Crystal  Space group  Case  Theory  Remark  Magnetic moment [Bohr magnetons per atom]  experimental value
ScNbMnFe  P4_2/mmc, #131  -  r2SCAN meta-GGA  -  0.59  -
MnB2  P6/mmm, #191  +2.4% strain applied along the [0001] axis  HSE06 hybrid DFT  -  0.00  unstrained MnB2 (P6/mmm): saturation moment per atom 0.19 μB (per Mn atom, corrected for Mn3B4 impurity)
TiCo2Ge  P4_2/mmc, #131  -  r²SCAN+rVV10  -  0.50  TiCo2Ge (phase not stated): saturation moment per atom 0.485 μB (at 4.2 or 5 K)
CoNi4Cu3  Cmmm, #65  constrained to the CoNi4Ag3 lattice  HSE06 hybrid DFT  -  0.75  -
Rh5PtNi4  P3m1, #156  -  DFT (PBEsol)  -  0.40  -
TiTa4Fe5  P4/mmm, #123  (001)-plane biaxial strain: -1.2%  mBEEF  doubtful  0.41  -
CrTi2NbN4  Cm  spins up-up-down  BLYP  -  0.09  -
LiCrO2  C2/m  -  SCAN  -  0.00  -